HSE run on tetragonal barium metatitanate [P4mm, #99], interstitial hydrogen (remark: the perfect host is probably unstable at 0 K) finished: distance from the H atom to its nearest neighbour, O (charge +1) = 0.96 Å
HSE06 on r²SCAN geometries run on InAs (F-43m) with 6.25% of the In atoms replaced by Ga (1.1×10²¹ cm⁻³), periodically arranged neutral impurities, cell dimensions from r2SCAN+rVV10 for the undoped crystal, no spin-orbit interaction (remark: this method missed its lab check) finished: computed change in the band gap on doping (between the host-like band edges) = -0.046 eV
harmonic transition-state theory on RPBE//rev-vdW-DF2 run on AlCl₃F* → AlCl₃* + F* on Al/Rh-terminated RhAl(110) (remark: only an estimate, as no saddle converged) finished: log10 of the forward rate constant in s⁻¹ (200 °C) = -1.7, log10 of the forward rate constant in s⁻¹ (300 °C) = 0.9, log10 of the forward rate constant in s⁻¹ (400 °C) = 2.7, log10 of the backward rate constant in s⁻¹ (300 °C, per site at unit coverages) = 3.4
HISS run on single F-for-O substitution in a low-density model of amorphous InGaZnO₄ at 4.75 g/cm³, substituting for O that had Zn neighbors at 1.95, 2.00 and 2.05 Å and one In at 2.06 Å, Fermi energy at the conduction band edge, with respect to ½F₂ and ½O₂ (remark: a learned potential made the glass; not checked against measurements; one site in one model) finished: formation energy (charge +1) = -0.74 eV, formation energy (charge -1) = 0.62 eV